Simulation summary

amorphous Si3N4 surface with 4.3 NH2 nm⁻² and 4.3 NH nm⁻², RuO4 adsorbed on a full inhibitor layer of pivalic acid (bound by tBuCOOH + NH2* → C5H9O2* + NH3; 3.4 per nm²), less one molecule per cell,, cell footprint 1.16 nm²; transition-state theory on rev-vdW-DF2//r2SCAN+rVV10 (remark: not checked against measurements; one patch of a glass that a learned potential made; the slab has a lower form; with estimated vibrations); Arrhenius Ea for molecular desorption at 250 °C: 0.48 eV; log10[k_des,mol (s⁻¹)] at 150 °C: 9.7; log10[k_des,mol (s⁻¹)] at 250 °C: 10.8; log10[k_des,mol (s⁻¹)] at 350 °C: 11.5